Computed values

| formula | space group | system | theory | remark | result |
|---|---|---|---|---|---|
| wolframite-type scandium orthotantalate | #13 | Nb_{Ta} defect, 1-in-4 replacement | PBEsol+DMFT | - | largest long-lived d-shell local moment in the paramagnetic state 0.051 μ_B; largest instantaneous d-shell magnetic moment 1.354 μ_B |
| Ta2Fe3Sn | P63/mmc | neutral Ta-on-Sn antisite, 36-atom cell | PBEsol+DMFT | - | largest long-lived d-shell local moment in the paramagnetic state 1.256 μ_B; largest instantaneous d-shell magnetic moment 2.103 μ_B |
| CrTi3TaC5 | R3m | W substituting for Cr, 1 in 4 | PBEsol+DMFT | - | largest long-lived d-shell local moment in the paramagnetic state 1.132 μ_B; largest instantaneous d-shell magnetic moment 2.160 μ_B |
| T′-phase lanthanum copper oxide | - | - | PBEsol+DMFT | - | largest long-lived d-shell local moment in the paramagnetic state 0.150 μ_B; largest instantaneous d-shell magnetic moment 0.728 μ_B |
| triclinic CoBiAsO5 | #2 | - | PBEsol+DMFT | - | largest long-lived d-shell local moment in the paramagnetic state 2.876 μ_B; largest instantaneous d-shell magnetic moment 2.899 μ_B |
| hexagonal Mg15Co | #187 | Zn_{Mg} defect (site 5 of 5), 1-in-45 replacement | PBEsol+DMFT | - | largest long-lived d-shell local moment in the paramagnetic state 0.620 μ_B; largest instantaneous d-shell magnetic moment 1.354 μ_B |
| cubic Fe3Ni20B6 | #225 | neutral V_{B} defect, calculated in a cell of 29 atoms | PBEsol+DMFT | - | largest long-lived d-shell local moment in the paramagnetic state 2.769 μ_B; largest instantaneous d-shell magnetic moment 2.929 μ_B |
| rhombohedral V2CoNiSi2 | #166 | neutral Vac_{Ni} defect, calculated in a cell of 24 atoms | PBEsol+DMFT | - | largest long-lived d-shell local moment in the paramagnetic state 0.730 μ_B; largest instantaneous d-shell magnetic moment 2.084 μ_B |
| MnIr5 | - | slab cut parallel to the (010) plane, ~11 Å thick | PBEsol+DMFT | - | largest long-lived d-shell local moment in the paramagnetic state 1.875 μ_B; largest instantaneous d-shell magnetic moment 2.652 μ_B |
| corundum-type V2O3 | R-3c | - | PBEsol+DMFT | - | largest long-lived d-shell local moment in the paramagnetic state 1.615 μ_B; largest instantaneous d-shell magnetic moment 2.055 μ_B |
| tetragonal Ag2MnI4 | #111 | Cu_{Mn} defect, 1-in-4 replacement | PBEsol+DMFT | - | largest long-lived d-shell local moment in the paramagnetic state 4.845 μ_B; largest instantaneous d-shell magnetic moment 4.861 μ_B |
| trigonal SrRuNiO6 | #149 | - | PBEsol+DMFT | - | largest long-lived d-shell local moment in the paramagnetic state 1.396 μ_B; largest instantaneous d-shell magnetic moment 2.074 μ_B |
| tetragonal vanadyl molybdate (VMoO5) | #85 | - | PBEsol+DMFT | - | largest long-lived d-shell local moment in the paramagnetic state 0.946 μ_B; largest instantaneous d-shell magnetic moment 1.610 μ_B |
| tetragonal CoPt2Al | #139 | In_{Al} defect, 1-in-8 replacement | PBEsol+DMFT | - | largest long-lived d-shell local moment in the paramagnetic state 1.632 μ_B; largest instantaneous d-shell magnetic moment 1.873 μ_B |
| monoclinic CuGaW2O8 | #15 | - | PBEsol+DMFT | - | largest long-lived d-shell local moment in the paramagnetic state 0.000 μ_B; largest instantaneous d-shell magnetic moment 0.237 μ_B |
| Ir4Co | I4/m | - | PBEsol+DMFT | - | largest long-lived d-shell local moment in the paramagnetic state 0.581 μ_B; largest instantaneous d-shell magnetic moment 1.598 μ_B; quasiparticle mass enhancement 1.338 |
| monoclinic Ni3Bi2Te2 | #12 | - | PBEsol+DMFT | - | largest long-lived d-shell local moment in the paramagnetic state 0.093 μ_B; largest instantaneous d-shell magnetic moment 0.977 μ_B; quasiparticle mass enhancement 1.234 |
| hexagonal AgCuFe2O4 | #187 | - | PBEsol+DMFT | - | largest long-lived d-shell local moment in the paramagnetic state 4.734 μ_B; largest instantaneous d-shell magnetic moment 4.758 μ_B |
| tetragonal ZrTiZnGa | #119 | (100) slab, 4.1 Å thick film | PBEsol+DMFT | - | largest long-lived d-shell local moment in the paramagnetic state 1.015 μ_B; largest instantaneous d-shell magnetic moment 1.867 μ_B |
| trigonal IrCo | #164 | (10-11) slab, 4.4 Å thick film | PBEsol+DMFT | - | largest long-lived d-shell local moment in the paramagnetic state 1.583 μ_B; largest instantaneous d-shell magnetic moment 1.867 μ_B; quasiparticle mass enhancement 3.957 |
| orthorhombic Fe2AgS3 | #64 | Bi_{S} defect (4-fold site), 1-in-12 replacement | PBEsol+DMFT | - | largest long-lived d-shell local moment in the paramagnetic state 2.960 μ_B; largest instantaneous d-shell magnetic moment 3.109 μ_B |
| tetragonal CoNi2AuN | #123 | Zn_{Co} defect, 1-in-6 replacement | PBEsol+DMFT | - | largest long-lived d-shell local moment in the paramagnetic state 1.257 μ_B; largest instantaneous d-shell magnetic moment 1.703 μ_B |
| tetragonal Ni4Cu | #139 | - | PBEsol+DMFT | - | largest long-lived d-shell local moment in the paramagnetic state 0.302 μ_B; largest instantaneous d-shell magnetic moment 1.033 μ_B; quasiparticle mass enhancement 2.194 |
| cubic PbNbO3 | #221 | neutral V_{Nb} defect, calculated in a cell of 40 atoms | PBEsol+DMFT | - | largest long-lived d-shell local moment in the paramagnetic state 0.189 μ_B; largest instantaneous d-shell magnetic moment 1.422 μ_B |
| monoclinic TiPt3Si3Ge | #6 | neutral Ge_{Si} defect (next to 5 Pt, 2 Si and 1 Ti), calculated in a cell of 32 atoms | PBEsol+DMFT | - | largest long-lived d-shell local moment in the paramagnetic state 0.229 μ_B; largest instantaneous d-shell magnetic moment 1.619 μ_B |
| rhombohedral MgNi4O8 | #166 | Se_{O} defect (3-fold site), 1-in-16 replacement | PBEsol+DMFT | not the ground state | largest long-lived d-shell local moment in the paramagnetic state 1.839 μ_B; largest instantaneous d-shell magnetic moment 1.884 μ_B |
| Cd4MnSe4Te | I-4 | - | PBEsol+DMFT | - | largest long-lived d-shell local moment in the paramagnetic state 4.831 μ_B; largest instantaneous d-shell magnetic moment 4.848 μ_B |
| Fe8Al5ZnGe2 | I4mm | middle pair | PBEsol+DMFT | - | largest long-lived d-shell local moment in the paramagnetic state 1.294 μ_B; largest instantaneous d-shell magnetic moment 2.010 μ_B |
| tetragonal BaMnCoP2 | #119 | (100) slab, 7.6 Å thick film | PBEsol+DMFT | - | largest long-lived d-shell local moment in the paramagnetic state 3.281 μ_B; largest instantaneous d-shell magnetic moment 3.474 μ_B |
| CdI2-type VBr2 | P-3m1 | sheet, 4 layers | PBEsol+DMFT | not the ground state | largest long-lived d-shell local moment in the paramagnetic state 2.992 μ_B; largest instantaneous d-shell magnetic moment 3.076 μ_B |
| monoclinic YFeRuAsP | #5 | - | PBEsol+DMFT | - | largest long-lived d-shell local moment in the paramagnetic state 0.220 μ_B; largest instantaneous d-shell magnetic moment 1.706 μ_B; quasiparticle mass enhancement 1.228 |
| monoclinic Ca3Co4Ga2 | #12 | (001) slab, 7.7 Å thick film | PBEsol+DMFT | - | largest long-lived d-shell local moment in the paramagnetic state 0.913 μ_B; largest instantaneous d-shell magnetic moment 1.494 μ_B; quasiparticle mass enhancement 2.858 |